Computed values

rhombohedral bismuth telluride, argon at an interstitial site by r2SCAN+rVV10 with HSE06 band edges (remark: a lower state may be missing; this method missed its lab check) → stable dopant charge state q (the only one) 0.00 e